harmonic transition-state theory on rev-vdW-DF2 run on conversion of Ru(acac)3 adsorbed on Ru(10-11) to surface-bound Ru(CH3C(O)CHC(CH2)O)(acac)2 plus one hydrogen adatom, acac: acetylacetonate (remark: this method missed its lab check on barriers; close to its periodic image, so may depend on the cell's size) finished: log10 of the rate constant of the forward reaction in s⁻¹ at 200 °C = 12.5, log10 of the rate constant of the forward reaction in s⁻¹ at 300 °C = 12.6, log10 of the rate constant of the forward reaction in s⁻¹ at 400 °C = 12.6, base-10 logarithm of the per-site reverse rate constant in s⁻¹ at 300 °C and unit coverages = 6.3